GaTiB (space group P-6m2), (0001) biaxial strain, ε = -1% by MACE-MPA-0 (machine-learned potential) (remark: without LO-TO splitting) -> highest Γ-point phonon frequency 659 cm⁻¹
CoGa2 (space group P4/mmm), -1% biaxial strain in the (110) plane by MACE-MPA-0 (machine-learned potential) -> volume per atom 14.6 Å³/atom